DFT results

When an In atom (bonded to 5 O at 2.02 to 2.31 Å) in a-InGaZnO4 cooled at a rate of 270 × 10¹² K/s (sample 5, generated by quenching, no defect introduced) is calculated with r2SCAN with semicore states (remark: such values missed their lab check, which had only other elements; a learned potential made the glass), the quadrupole coupling constant C_Q of ¹¹⁵In is 322 MHz.